r²SCAN-D4//ωB97X-D3(BJ) predicts that the reactant complex of the gas-phase reaction Hf(CH3O)(MeCp)2(CH3) + Si(O)(OSiH3)2 → Hf(OSi(OCH3)(OSiH3)2)(MeCp)2(CH3) (singlet; second reactant: a molecular model of a silanone, which is an Si=O; surface modeled: silica) (remark: not checked against measurements) has a H − H(separated reactants) at 298 K of -178.9 kJ mol⁻¹.

PBEsol on HSE06 geometries predicts that antisite B on the N sublattice paired with a C-on-N substitution in h-boron nitride (space group #194) (at the measured lattice, charge 0, spin 1/2, about C1 symmetry, nucleus: N with 3 B at 1.47 to 1.48 Å, 2.76 Å from the atom with the most spin) (remark: the sign means little, as η is near 1) has a ¹⁴N nuclear quadrupole coupling constant of -0.25 MHz.

r²SCAN gives a Zn atom (bonded to 5 O; 2.69 Å from the defect) at an O vacancy holding two H (charge +2; as one H on metal and a hydroxyl; the missing O was bonded to 3 In and 1 Zn; nearest metals In at 2.2 Å, In at 2.4 Å, Zn at 2.5 Å, In at 3.1 Å and In at 3.2 Å) in amorphous In-Ga-Zn oxide (In:Ga:Zn = 1:3:6) (remark: not checked against measurements; a learned potential made the glass; without the cell's charged background, about 0.2 eV higher per unit of positive charge; with the core hole its sign may differ) an initial-state Zn 1s binding energy relative to the average for zinc in the defect-free film of -0.18 eV and an initial-state Zn 1s core-level shift (CLS) from the same atom's binding energy in the pristine structure of 0.27 eV.

r²SCAN gives S interstitial migration in iridium monosilicide (IrSi) (space group #62) (the diffusing sulfur pushes a host silicon atom off its site and takes its place along the way) (remark: not checked against measurements) a migration energy for three-dimensional diffusion excluding zero-point energy of 1.89 eV and an E_m (3D diffusion, with ZPE) of 1.86 eV.

r²SCAN+rVV10 gives dicobalt hexacarbonyl tert-butylacetylene adsorbed on bare GaAs(110) (undissociated, 0.74 molecules/nm²) a Q_Bader(adsorbate), net of -0.09 e and a vacuum energy level shift on adsorption of 0.00 eV.

transition-state theory on PBEsol with r²SCAN+rVV10's prefactor predicts that a single Au atom adsorbed on the Al(111) surface at a biaxial tensile strain of 1.5% (remark: not checked against measurements) has a hopping rate per path in the easiest direction at 25 °C of 5e+10 s⁻¹.

RPBE//r²SCAN+rVV10 gives the etch step (*N)2SiF2 + HF(g) + H2O(g) → (*N)SiF3 + *NH + H2O(g) (HF breaking the Si-N back bond, with H2O as the proton's relay; once the site has reacted with 1 HF; the site also has a dative bond to *NH2) on (0001) face of beta-Si3N4 carrying 6.0 OH and 6.0 NH groups per square nanometer (periodic slab with a lateral area of 1.50 nm²) (remark: not checked against measurements; the surface is metastable, as it has a lower form) an E_coads (both molecules before reaction, negative when bound) of -0.88 eV, an overall reaction energy (isolated reactants to isolated products) of 0.11 eV and a reaction energy before product desorption (relative to isolated reactants) of -0.08 eV.

ωB97M-V/C-PCM//B3LYP-D4 predicts that H3PO4 attack on a Sn(OH)3-OSn(OH)3 cluster representing SnO2 with Sn–O bond rupture in aqueous medium (1 explicit waters added, 1 mol/L etchant, incoming group attaches to the metal first) (remark: this method missed its lab check; rough, as its top isn't a saddle; the metal has fewer neighbors than in many solids, so may react far more easily than its film; the metal may hold too few waters; ωB97M-V's barriers on metals are below measured ones; forms with a further bridge, which can be much lower, were left out) has a Gibbs energy of activation at 25 °C taken as the largest increase from the reactants or any preceding minimum on or off the reaction path of 71.0 kJ mol⁻¹ and a log₁₀(k_TST/s⁻¹) per bond (25 °C, [etchant] = 1 M) of 0.4.